Calculated properties

Crystal  System  Functional  Wiberg bond order from As to hydroxide  Wiberg bond order from As to water
aqueous species As(OH)2(H2O)⁺  trigonal pyramidal, S = 0  ωB97M-V/SMD//B3LYP-D4 with no outer waters  0.92  0.43